Computed values

At the r2SCAN + dilute-defect thermodynamics level, OsAl (Pm-3m, No. 221) (Os excess of 0.2 at.%) (remark: this method missed its lab check on diffusion in compounds; uses lower magnetic states in which it wasn't relaxed) shows an effective diffusion activation energy at 300 °C, Al-site vacancy mechanism, E_f + Em of 4.82 eV, an effective diffusion activation energy at 300 °C, Os-site vacancy mechanism, E_f + Em of 4.85 eV, an apparent diffusion activation energy at 300 °C, Al antisite–vacancy complex mechanism, formation plus migration of 6.75 eV and an Ea = E_f + Em for diffusion by the Os interstitial mechanism at 300 °C, effective value of 6.06 eV.
According to PBEsol + dilute-defect thermodynamics, rhodium aluminide (RhAl) (Pm-3m, No. 221) (Rh excess of 0.2 at.%) (remark: the same calculation in r2SCAN missed its lab check on diffusion in compounds) has an effective diffusion activation energy at 300 °C, Al-site vacancy mechanism, E_f + Em of 2.11 eV, an effective diffusion activation energy at 300 °C, Rh-site vacancy mechanism, E_f + Em of 5.41 eV, an apparent diffusion activation energy at 300 °C, Al antisite–vacancy complex mechanism, formation plus migration of 10.30 eV, an apparent diffusion activation energy at 300 °C, Rh antisite–vacancy complex mechanism, formation plus migration of 2.54 eV, a Q_eff for diffusion via divacancies at 300 °C, E_f + Em of 4.00 eV and an Ea = E_f + Em for diffusion by the Rh interstitial mechanism at 300 °C, effective value of 6.63 eV.
According to PBEsol + dilute-defect thermodynamics, ScAl (Pm-3m, No. 221) (Sc excess of 0.2 at.%) (remark: the same calculation in r2SCAN missed its lab check on diffusion in compounds) has an effective diffusion activation energy at 300 °C, Al-site vacancy mechanism, E_f + Em of 2.61 eV, an effective diffusion activation energy at 300 °C, Sc-site vacancy mechanism, E_f + Em of 2.84 eV, an apparent diffusion activation energy at 300 °C, Al antisite–vacancy complex mechanism, formation plus migration of 4.60 eV, an apparent diffusion activation energy at 300 °C, Sc antisite–vacancy complex mechanism, formation plus migration of 2.33 eV, a Q_eff for diffusion via divacancies at 300 °C, E_f + Em of 3.08 eV and an Ea = E_f + Em for diffusion by the Al interstitial mechanism at 300 °C, effective value of 4.64 eV.
According to r2SCAN + dilute-defect thermodynamics, Al3Nb (I4/mmm) (0.2 at.% excess Nb, D022 structure) (remark: this method missed its lab check on diffusion in compounds) has an in-plane (⟂ c) effective diffusion activation energy at 300 °C, Al vacancy mechanism, including formation and migration terms of 2.66 eV, an Ea = E_f + Em for diffusion in the ab plane mediated by Al antisite-vacancy pairs at 300 °C, effective value of 12.76 eV and an effective activation energy for Al interstitial-mediated diffusion in the basal plane at 300 °C (formation + migration) of 5.43 eV.
At the r2SCAN + dilute-defect thermodynamics level, PdAl (P2₁3, No. 198) (Al excess of 0.2 at.%) (remark: this method missed its lab check on diffusion in compounds) shows an effective diffusion activation energy at 300 °C, Al-site vacancy mechanism, E_f + Em of 3.59 eV, an effective diffusion activation energy at 300 °C, Pd-site vacancy mechanism, E_f + Em of 2.85 eV, an apparent diffusion activation energy at 300 °C, Al antisite–vacancy complex mechanism, formation plus migration of 2.90 eV, an apparent diffusion activation energy at 300 °C, Pd antisite–vacancy complex mechanism, formation plus migration of 6.59 eV, a Q_eff for diffusion via divacancies at 300 °C, E_f + Em of 4.01 eV and an Ea = E_f + Em for diffusion by the Al interstitial mechanism at 300 °C, effective value of 3.10 eV.
At the PBEsol + dilute-defect thermodynamics level, AuAl2 (Fm-3m) (0.2 at.% excess Au) (remark: the same calculation in r2SCAN missed its lab check on diffusion in compounds) shows an effective diffusion activation energy at 300 °C, Al-site vacancy mechanism, E_f + Em of 2.15 eV, an effective diffusion activation energy at 300 °C, Au-site vacancy mechanism, E_f + Em of 4.69 eV, an apparent diffusion activation energy at 300 °C, Al antisite–vacancy complex mechanism, formation plus migration of 6.93 eV, an apparent diffusion activation energy at 300 °C, Au antisite–vacancy complex mechanism, formation plus migration of 1.98 eV, an Ea = E_f + Em for diffusion by the Al interstitial mechanism at 300 °C, effective value of 2.83 eV and an Ea = E_f + Em for diffusion by the Au interstitial mechanism at 300 °C, effective value of 1.72 eV.
At the PBEsol + dilute-defect thermodynamics level, copper dialuminide (CuAl₂) (I4/mcm, No. 140) (Cu excess of 0.2 at.%) (remark: the same calculation in r2SCAN missed its lab check on diffusion in compounds) shows a c-axis effective activation energy for diffusion mediated by Al vacancies at 300 °C, E_f + Em of 1.67 eV, a c-axis effective activation energy for diffusion mediated by Cu vacancies at 300 °C, E_f + Em of 2.11 eV, an apparent c-axis diffusion activation energy at 300 °C, Al antisite–vacancy complex mechanism, formation plus migration of 3.49 eV, an effective diffusion activation energy parallel to c at 300 °C, divacancy mechanism, including formation and migration terms of 2.86 eV, an Ea,eff for Al_i-mediated diffusion along [001] at 300 °C (formation + migration) of 2.85 eV and an Ea,eff for Cu_i-mediated diffusion along [001] at 300 °C (formation + migration) of 1.40 eV.
At the RPBE + dilute-defect thermodynamics level, Al2Ti (Cmmm) (0.2 at.% excess Al, with the a axis shorter than b) (remark: the same calculation in r2SCAN missed its lab check on diffusion in compounds) shows an apparent activation energy of b-axis diffusion at 300 °C, Al vacancy mechanism, formation plus migration of 3.43 eV, an apparent activation energy of b-axis diffusion at 300 °C, Ti vacancy mechanism, formation plus migration of 2.74 eV, an effective activation energy for diffusion along b via the Ti antisite-vacancy pair at 300 °C (formation + migration) of 5.63 eV and a sum of effective formation and migration energies for Al interstitial diffusion along b at 300 °C of 4.94 eV.